Calculated properties

MnNi2Ga (P4/mmm) (on the lattice of MnIr2Ga) was studied in GGA-PBEsol, where its theoretical band gap Eg equals 0.00 eV. When unstrained MnNi2Ga (phase not stated) is measured, the band gap is 0 eV (metallic, no gap).
Within r²SCAN, o-hafnium oxide (Pca21, no. 29) (strained +1.2% in shear between [100] and [010]) is found to have a ΔE vs. the undeformed cell of 0.688 meV/atom and a shear component of the stress tensor of 1.648 GPa.
Within GGA-PBEsol, tetragonal NbPtAl2 intermetallic (P4/mmm, no. 123) is found to have a D(E) averaged from about 0.2 eV below to about 0.2 eV above EF of 0.467 states/eV per atom, a mean carrier speed at the Fermi energy of 4.324 10⁵ m/s, a GH of 54.08 GPa, a modulus of elasticity (Hill average) of 147.2 GPa, an elastic modulus C11 of 286.1 GPa and an elastic modulus C12 of 75.20 GPa.
Within DFT-LDA, hexagonal AlHfZn4 intermetallic (P6/mmm, no. 191) is found to have a formation energy from the elements of -0.20 eV/atom.
Within PBEsol+DMFT, tetragonal Zr2Ti2PbGa intermetallic (I4mm, no. 107) is found to have a largest long-lived d-shell local moment in the paramagnetic state of 0.475 Bohr magnetons, a max. instantaneous d moment of 1.698 Bohr magnetons and a m*/m_band of 1.306.
tetragonal silver zinc lead telluride Ag2ZnPbTe4 (I-42m, no. 121) (under 2 GPa pressure) was studied in r²SCAN, where its (V − V0)/V0 equals -4.230 %.
Within r²SCAN, cubic La3CoSn intermetallic (Pm-3m, no. 221) is found to have a D(E) averaged from about 0.2 eV below to about 0.2 eV above EF of 0.670 states/eV per atom.
Ta2RuAlN2 (P4/nmm) was studied in HSE03, where its average volume per atom equals 12.5 Å³ per atom.